| formula | space group | theory | Curie temperature [K] | mean field temperature [K] | Curie Weiss temperature [K] | magnon bandwidth [meV] |
|---|---|---|---|---|---|---|
| Sr₂FeGeO₆ | Fm-3m | r²SCAN | 271 | 367 | 367 | 74 |